Simulation summary

| compound | system | theory | remark | initial-state zinc 1s core-electron binding energy minus its mean value in the film without defects [eV] | initial-state Zn 1s core-level shift (CLS) from the same atom's binding energy in the pristine structure [eV] |
|---|---|---|---|---|---|
| a-InGaZnO4 (cooling rate 3 K/ps) | Zn atom (neighbours O at 1.82, 1.91 and 1.98 Å; nearest metal Ga at 2.78 Å; 2.32 Å from the defect) at an O vacancy (charge +2; the missing O was bonded to 1 In, 1 Ga and 1 Zn; nearest metals Ga at 2.2 Å, In at 2.3 Å, Zn at 2.3 Å, Zn at 2.7 Å and Zn at 3.2 Å) | r2SCAN | not checked against measurements; a learned potential made the glass; without the cell's charged background, about 0.2 eV higher per unit of positive charge; with the core hole its sign may differ | 0.90 | 0.84 |